1. Tm3Mg3ZnGa2 (space group P-62m), interstitial H atom: r²SCAN (remark: 4f moments left out) binding energy E_b of one inserted H atom 0.23 eV, V(host + one H atom) − V(host) 0.8 Å^3, M_tot(host cell + one H atom) − M_tot(host cell) 0.00 Bohr magnetons
2. BaSn3S4 (space group Pm), neutral vacancy on the S sublattice, S-rich: HSE06+D3 E_f 2.56 eV
3. half-Heusler ScNiSb: r2SCAN+rVV10 E_form -0.98 eV/atom
4. Li2HfMoO6 (space group R3): r²SCAN volume 10.6 Å³/atom
5. Ba3Y2O6 (space group I4/mmm): r²SCAN STH level depth 1.40 eV, E_ST(h⁺) 0.454 eV
6. Sr7Zr8Sn(BO3)16 (space group R-3): r2SCAN0 magnetization M 0.00 μB per atom
7. AgHf12Sn3O32 (space group P1): r²SCAN E_form -3.13 eV/atom
8. Pd6Ag5Sb (space group Pmmm): r²SCAN E_form -0.19 eV/atom